r²SCAN+D3(BJ)-ATM gives AuRbS2Se [No. 15] a calculated minimum direct energy gap of 2.056 eV.